First-principles data

Formula; System; Functional; Remark; Energy to move a solute from an interstitial site in bulk Al3Sc to the AlN fracture surface (negative if bound) [eV]
interstitial H at the coincidence interface of Al3Sc(111) with N-terminated wurtzite AlN(000-1); A = 1.16 nm² per solute, coincidence lattice of 4:13 surface meshes, azimuthal rotation 13.9°, AlN strained by 3.2% and 3.2%; r2SCAN meta-GGA; "not checked against measurements; an idealized interface, with no sites tried inside the AlN; on the faces it's nearly two separate defects; the conductor would break within itself first; the fracture surfaces are metastable; includes a transfer of charge that parted faces wouldn't have"; -3.11